Simulation summary

Q: What does scalar-relativistic r2SCAN give for an isolated pair of neutral H and Br atoms (lowest electronic state found, head-on collision, by centre-of-mass energy) (remark: not checked against measurements)?
A: The distance of closest approach (at 1000 eV) is 0.1702 Å and the distance of closest approach (at 3000 eV) is 0.0887 Å.

Task: estimate the scalar-relativistic CCSD(T) result for a free pair of neutral fluorine and manganese atoms (lowest electronic state found, head-on collision, by centre-of-mass energy) (remark: not checked against measurements).
Answer: distance of closest approach (at 1 eV) 1.351 Å, distance of closest approach (at 3 eV) 1.297 Å, distance of closest approach (at 10 eV) 1.179 Å, distance of closest approach (at 30 eV) 1.000 Å, distance of closest approach (at 100 eV) 0.755 Å and distance of closest approach (at 300 eV) 0.564 Å